First-principles data

Al at the Σ11 (113)[1-10] symmetric tilt grain boundary in fcc Cu, one solute atom per 0.85 nm² by r2SCAN (remark: not checked against measurements) → free-surface segregation energy, ΔE_seg^FS, relative to substitutional solute in bulk Cu, for the lowest-energy site on either fracture surface (negative = segregation favored) -0.08 eV